We ran r2SCAN on an aluminum substitutional on indium (Al(In)) (site 6 of 6) in ZnIn6GeN8 (Pm, No. 6) (sublattice concentration 1/12) and found that its substitutional energy is -2.80 eV.
When Ta substituting for Zr in ZrSnSe4 (Pmn21) (1 in 4) is calculated with r2SCAN+D3(BJ), the substitutional energy is 1.64 eV.
We ran MACE-MPA-0 (machine-learned potential) on a tantalum substitutional on indium (Ta(In)) in D019 Ti3In (P6_3/mmc, No. 194) (sublattice concentration 1/6) and found that its substitutional energy is 0.83 eV.
When a bismuth substitutional on tin (Bi(Sn)) in LaPt3Sn (P2, No. 3) (sublattice concentration 1/6) is calculated with vdW-DF-cx (remark: doubtful: it includes the strain energy of another functional's geometry), the substitutional energy is 0.97 eV.
When a silicon substitutional on aluminum (Si(Al)) in RuCu3Al4 (P4/mmm, No. 123) (sublattice concentration 1/16) is calculated with r2SCAN, the substitutional energy is 0.86 eV.
We ran MACE-MPA-0 (machine-learned potential) on a zinc substitutional on palladium (Zn(Pd)) in Pd4NiAlP (P4/mmm, No. 123) (sublattice concentration 1/16) and found that its substitutional energy is 0.65 eV.
When Pt substituting for Co (site 2 of 3) in Ti6Co5Cu (Immm) (1 in 10) is calculated with r2SCAN, the substitutional energy is -1.13 eV.
We ran PET-OMat-S (machine-learned potential) on a rhodium substitutional on vanadium (Rh(V)) (12-fold site) in V5Se4 (I4/m, No. 87) (sublattice concentration 1/15) (remark: doubtful: it relaxed to a cell whose proportions differ from the given one's by over 8%) and found that its substitutional energy is 0.88 eV.
We ran optPBE-vdW on a lanthanum substitutional on strontium (La(Sr)) in SrGeOSe2 (P2_12_12_1, No. 19) (sublattice concentration 1/8) (remark: doubtful: it includes the strain energy of another functional's geometry) and found that its substitutional energy is 0.40 eV.
We ran PBEsol on Li substituting for Ge in In2Ge2O7 (Fd-3m) (1 in 8) and found that its substitutional energy is 6.14 eV.
We ran vdW-DF2 on a nickel substitutional on gold (Ni(Au)) (6-fold site) in Au7ZnIn2Sb2 (Fmmm, No. 69) (sublattice concentration 1/14) (remark: doubtful: it includes the strain energy of another functional's geometry) and found that its substitutional energy is 0.21 eV.
We ran r2SCAN on Ba substituting for Sr in SrSc2Te4 (P21/m) (1 in 4) and found that its substitutional energy is -0.20 eV.
When a zinc substitutional on thallium (Zn(Tl)) (4-fold site) in TlSe-type TlS (sublattice concentration 1/16) is calculated with optB88-vdW (remark: doubtful: it includes the strain energy of another functional's geometry), the substitutional energy is -0.82 eV.
When a carbon substitutional on arsenic (C(As)) in Cd2Ge2P3As (C2, No. 5) (sublattice concentration 1/4) is calculated with rev-vdW-DF2 (remark: doubtful: it includes the strain energy of another functional's geometry), the substitutional energy is 2.74 eV.
When a thallium substitutional on tin (Tl(Sn)) in Cs2SrSn2S4 (C2/m, No. 12) (sublattice concentration 1/6) is calculated with PET-OMAD-S (machine-learned potential), the substitutional energy is 0.41 eV.
When a calcium substitutional on tantalum (Ca(Ta)) in γ′-TaCo3 (sublattice concentration 1/8) is calculated with SCAN+rVV10 (remark: doubtful: it includes the strain energy of another functional's geometry), the substitutional energy is 3.88 eV.
When a hafnium substitutional on indium (Hf(In)) (site 2 of 5) in In5Al2PAs6 (Imm2, No. 44) (sublattice concentration 1/10) is calculated with r2SCAN+D3(BJ)-ATM, the substitutional energy is 0.44 eV.
We ran r2SCAN on Ge substituting for As (site 1 of 2) in In2Al2PAs3 (Amm2) (1 in 12) and found that its substitutional energy is 1.84 eV.
We ran LDA on Ge substituting for S in 2H-WS2 (P63/mmc) (1 in 16) (remark: doubtful: it includes the strain energy of another functional's geometry) and found that its substitutional energy is 3.89 eV.
We ran TM on a niobium substitutional on titanium (Nb(Ti)) in TiWSi (Pnma, No. 62) (sublattice concentration 1/8) (remark: doubtful: it includes the strain energy of another functional's geometry) and found that its substitutional energy is 0.36 eV.
When a copper substitutional on tin (Cu(Sn)) in A15 Ta3Sn (sublattice concentration 1/8) is calculated with HSE06, the substitutional energy is 2.00 eV.
When a bismuth substitutional on silicon (Bi(Si)) in modified spinel Zn2SiO4 (sublattice concentration 1/4) is calculated with BLYP (remark: doubtful: it includes the strain energy of another functional's geometry), the substitutional energy is 6.41 eV.
We ran optPBE-vdW on a scandium substitutional on molybdenum (Sc(Mo)) in alpha-MoB2 (P6/mmm, No. 191) (sublattice concentration 1/8) and found that its substitutional energy is -2.98 eV.
We ran LDA on Sb substituting for Mo (site 2 of 2) in TiMo2TaSe8 (Pmm2) (1 in 8) (remark: doubtful: it includes the strain energy of another functional's geometry) and found that its substitutional energy is 2.94 eV.
We ran r2SCAN on a tellurium substitutional on selenium (Te(Se)) (site 2 of 2) in RbSe (P31m, No. 157) (sublattice concentration 1/18) and found that its substitutional energy is 0.22 eV.
We ran PBEsol on a zirconium substitutional on scandium (Zr(Sc)) (site 2 of 5) in Sc2Te3 (P-1, No. 2) (sublattice concentration 1/16) and found that its substitutional energy is 0.87 eV.
When a sulfur substitutional on arsenic (S(As)) in In4P2AsSb (I-42m, No. 121) (sublattice concentration 1/4) is calculated with PBEsol+D3 (remark: doubtful: it includes the strain energy of another functional's geometry), the substitutional energy is -0.25 eV.
We ran PET-OMAD-S (machine-learned potential) on a lanthanum substitutional on barium (La(Ba)) in BaCa2Au2 (Cmc2_1, No. 36) (sublattice concentration 1/6) and found that its substitutional energy is 0.06 eV.
When a rhodium substitutional on germanium (Rh(Ge)) in Hf3Ge2 (P4/mbm, No. 127) (sublattice concentration 1/12) is calculated with MACE-MPA-0 (machine-learned potential), the substitutional energy is 0.47 eV.
When a vanadium substitutional on titanium (14-fold site) in Ti10Sn7 (P-31m, No. 162) (sublattice concentration 1/20) is calculated with PBEsol, the substitutional energy is 0.72 eV.
We ran optB88-vdW on a mercury substitutional on zinc (Hg(Zn)) in Sr3Cu2Zn2Sb4 (P-3m1, No. 164) (sublattice concentration 1/6) (remark: doubtful: it includes the strain energy of another functional's geometry) and found that its substitutional energy is 0.55 eV.
We ran MACE-MPA-0 (machine-learned potential) on a germanium substitutional on indium (Ge(In)) in InSb-I (sublattice concentration 1/16) and found that its substitutional energy is 0.84 eV.